Calculated properties

clean GaAs(111)B-(2×2) surface, neutral B atom on Ga's site, 1.66 nm² cell / HSE06-D3(BJ)//r2SCAN+rVV10 (remark: r2SCAN+rVV10 missed its lab check) / segregation energy from the sixth atomic layer to the second atomic layer (negative if favourable) -0.56 eV / segregation energy from the sixth atomic layer to the fourth atomic layer (negative if favourable) 0.13 eV